At the r²SCAN level, the 99Ru Mössbauer spectrum of MnRu2Ta [Fm-3m, #225] shows an isomer shift against Ru metal (Ru) of -0.12 mm/s, a quadrupole coupling (Ru) of 0.11 mm/s, a field gradient Vzz (Ru) of 1.44 ×10²¹ V/m² and a field gradient's asymmetry (Ru) of 0.00. At the r²SCAN level, the 99Ru Mössbauer spectrum of RuSc2Zr [Immm, #71] shows an isomer shift against Ru metal (Ru) of 0.07 mm/s, a quadrupole coupling (Ru) of -0.51 mm/s, a field gradient Vzz (Ru) of -6.58 ×10²¹ V/m² and a field gradient's asymmetry (Ru) of 0.95. According to r²SCAN, the 99Ru Mössbauer spectrum of Sc3RuGa2AlGe2 [Amm2] has an isomer shift against Ru metal (Ru) of -0.26 mm/s, a quadrupole coupling (Ru) of 0.16 mm/s, a field gradient Vzz (Ru) of 2.08 ×10²¹ V/m² and a field gradient's asymmetry (Ru) of 0.94. At the r²SCAN level, the 99Ru Mössbauer spectrum of CaRu2Si2Y [P4mm, #99] shows an isomer shift against Ru metal (Ru) of -0.30 mm/s, a quadrupole coupling (Ru) of 0.67 mm/s, a field gradient Vzz (Ru) of 8.61 ×10²¹ V/m² and a field gradient's asymmetry (Ru) of 0.13. At the r2SCAN+rVV10 level, the 99Ru Mössbauer spectrum of RuSb6Sn [C2/m, #12] shows an isomer shift against Ru metal (Ru) of -0.55 mm/s, a quadrupole coupling (Ru) of -0.13 mm/s, a field gradient Vzz (Ru) of -1.64 ×10²¹ V/m² and a field gradient's asymmetry (Ru) of 0.71. According to r²SCAN, the 99Ru Mössbauer spectrum of Nd3O7Ru [Amm2, #38] has an isomer shift against Ru metal (Ru) of 0.03 mm/s, a quadrupole coupling (Ru) of 0.64 mm/s, a field gradient Vzz (Ru) of 8.22 ×10²¹ V/m² and a field gradient's asymmetry (Ru) of 0.07. According to r²SCAN, the 99Ru Mössbauer spectrum of RuPdCuGe [F-43m] has an isomer shift against Ru metal (Ru) of -0.67 mm/s and a quadrupole coupling (Ru) of 0.00 mm/s. At the r²SCAN level, the 99Ru Mössbauer spectrum of NbRu2Zr [P4/mmm, #123] shows an isomer shift against Ru metal (Ru) of -0.01 mm/s, a quadrupole coupling (Ru) of 0.05 mm/s, a field gradient Vzz (Ru) of 0.70 ×10²¹ V/m² and a field gradient's asymmetry (Ru) of 0.00. At the r²SCAN level, the 99Ru Mössbauer spectrum of IKO6Ru [P312, #149] shows an isomer shift against Ru metal (Ru) of -0.20 mm/s, a quadrupole coupling (Ru) of -1.14 mm/s, a field gradient Vzz (Ru) of -14.7 ×10²¹ V/m² and a field gradient's asymmetry (Ru) of 0.00. At the r²SCAN level, the 99Ru Mössbauer spectrum of PRuSc [Pnma, #62] shows an isomer shift against Ru metal (Ru) of -0.36 mm/s, a quadrupole coupling (Ru) of 0.45 mm/s, a field gradient Vzz (Ru) of 5.87 ×10²¹ V/m² and a field gradient's asymmetry (Ru) of 0.27. At the r²SCAN level, the 99Ru Mössbauer spectrum of TaNb3Ru2 [Cmmm] shows an isomer shift against Ru metal (Ru) of 0.03 mm/s, a quadrupole coupling (Ru) of 0.34 mm/s, a field gradient Vzz (Ru) of 4.42 ×10²¹ V/m² and a field gradient's asymmetry (Ru) of 0.17. According to r²SCAN, the 99Ru Mössbauer spectrum of AuRuSc2 [P4/mmm, #123] has an isomer shift against Ru metal (Ru) of -0.07 mm/s, a quadrupole coupling (Ru) of 0.55 mm/s, a field gradient Vzz (Ru) of 7.08 ×10²¹ V/m² and a field gradient's asymmetry (Ru) of 0.00. At the r²SCAN level, the 99Ru Mössbauer spectrum of Mg2RuZn6 [C2/m, #12] shows an isomer shift against Ru metal (Ru) of -0.43 mm/s, a quadrupole coupling (Ru) of -0.24 mm/s, a field gradient Vzz (Ru) of -3.04 ×10²¹ V/m² and a field gradient's asymmetry (Ru) of 0.32. At the r²SCAN level, the 99Ru Mössbauer spectrum of CuRu3Sc2 [R-3m, #166] shows an isomer shift against Ru metal (Ru) of 0.16 mm/s, a quadrupole coupling (Ru) of 0.29 mm/s, a field gradient Vzz (Ru) of 3.72 ×10²¹ V/m² and a field gradient's asymmetry (Ru) of 0.50. At the r²SCAN level, the 99Ru Mössbauer spectrum of CuRu2Y4Zn [R-3m, #166] shows an isomer shift against Ru metal (Ru) of 0.08 mm/s, a quadrupole coupling (Ru) of -0.01 mm/s, a field gradient Vzz (Ru) of -0.115 ×10²¹ V/m² and a field gradient's asymmetry (Ru) of 0.00. At the r²SCAN level, the 99Ru Mössbauer spectrum of RuSc4Te [P2_1/m, #11] shows an isomer shift against Ru metal (Ru) of 0.15 mm/s, a quadrupole coupling (Ru) of 0.83 mm/s, a field gradient Vzz (Ru) of 10.7 ×10²¹ V/m² and a field gradient's asymmetry (Ru) of 0.35. According to r2SCAN+rVV10, the 99Ru Mössbauer spectrum of C8H15B9O2Ru [P21] has an isomer shift against Ru metal (Ru) of -0.11 mm/s, a quadrupole coupling (Ru) of -0.68 mm/s, a field gradient Vzz (Ru) of -8.75 ×10²¹ V/m² and a field gradient's asymmetry (Ru) of 0.68. At the r²SCAN level, the 99Ru Mössbauer spectrum of BCRu2Y [Cmcm, #63] shows an isomer shift against Ru metal (Ru) of -0.04 mm/s, a quadrupole coupling (Ru) of -0.28 mm/s, a field gradient Vzz (Ru) of -3.60 ×10²¹ V/m² and a field gradient's asymmetry (Ru) of 0.31. According to r²SCAN, the 99Ru Mössbauer spectrum of AlIrRuY2 [Imm2, #44] has an isomer shift against Ru metal (Ru) of -0.02 mm/s, a quadrupole coupling (Ru) of -1.22 mm/s, a field gradient Vzz (Ru) of -15.8 ×10²¹ V/m² and a field gradient's asymmetry (Ru) of 0.29. According to r²SCAN, the 99Ru Mössbauer spectrum of RuV4W [Cmmm, #65] has an isomer shift against Ru metal (Ru) of 0.19 mm/s, a quadrupole coupling (Ru) of 0.18 mm/s, a field gradient Vzz (Ru) of 2.34 ×10²¹ V/m² and a field gradient's asymmetry (Ru) of 0.72. At the r²SCAN level, the 99Ru Mössbauer spectrum of CdF6LiRu [P-31c, #163] shows an isomer shift against Ru metal (Ru) of -0.76 mm/s, a quadrupole coupling (Ru) of 1.49 mm/s, a field gradient Vzz (Ru) of 19.2 ×10²¹ V/m² and a field gradient's asymmetry (Ru) of 0.00. At the r²SCAN level, the 99Ru Mössbauer spectrum of SmRu4Sn6 [I-42m] shows an isomer shift against Ru metal (Ru) of -0.50 mm/s, a quadrupole coupling (Ru) of 0.41 mm/s, a field gradient Vzz (Ru) of 5.27 ×10²¹ V/m² and a field gradient's asymmetry (Ru) of 0.12. At the r²SCAN level, the 99Ru Mössbauer spectrum of Ir2Mg2RuY3Zn [Amm2, #38] shows an isomer shift against Ru metal (Ru) of -0.14 mm/s, a quadrupole coupling (Ru) of 0.28 mm/s, a field gradient Vzz (Ru) of 3.66 ×10²¹ V/m² and a field gradient's asymmetry (Ru) of 0.61. At the r²SCAN level, the 99Ru Mössbauer spectrum of CaNbRu [P4/nmm, #129] shows an isomer shift against Ru metal (Ru) of 0.37 mm/s, a quadrupole coupling (Ru) of -0.17 mm/s, a field gradient Vzz (Ru) of -2.26 ×10²¹ V/m² and a field gradient's asymmetry (Ru) of 0.00.